{"compound": "hexagonal iron monoboride", "space_group": "P6̄m2", "method": "GGA-PBEsol", "average DOS within approximately ±0.4 eV of the Fermi level [states/eV per atom]": 0.518}
{"compound": "monoclinic ScHf₂ZrN₄", "space_group": "P2/m", "system": "neutral Hf-site vacancy (V_Hf) (site 1 of 2), calculated in a cell of 32 atoms", "method": "HSE06", "average DOS within approximately ±0.4 eV of the Fermi level [states/eV per atom]": 0.196}
{"compound": "triclinic Cu₂C₃S₃", "space_group": "P1̄", "method": "HSE06", "remark": "doubtful: the average over energy may be far from the value at the Fermi level itself, and can even change the other way", "average DOS within approximately ±0.4 eV of the Fermi level [states/eV per atom]": 0.113}
{"compound": "monoclinic Y₃Ru₃Ga₈", "space_group": "C2/m", "system": "neutral Ga self-interstitial (Gaᵢ), calculated in a cell of 28 atoms", "method": "r²SCAN", "average DOS within approximately ±0.4 eV of the Fermi level [states/eV per atom]": 0.457}